DFT results

We ran MACE-MPA-0 (machine-learned potential) on orthorhombic As3 In4 N1 (No. 38) (-2.25% biaxial strain in the (001) plane, other dimensions held) and found that its energy difference ΔE with respect to the unstrained lattice is 10.59 meV atom⁻¹ and its mean in-plane stress σ∥ (positive = tensile) is -3.114 GPa.